Computed values

B at the Σ11 (113)[1$\bar{1}$0] STGB in fcc Ir, interstitial solute, areal density 2.72 nm⁻² by r2SCAN → nearest-neighbor B-Ir distance (shortest) 2.12 angstrom, boron solute charge by Bader partitioning 0.33 e, extra boundary-normal displacement of the grains compared with the clean boundary (positive = expansion) 0.11 angstrom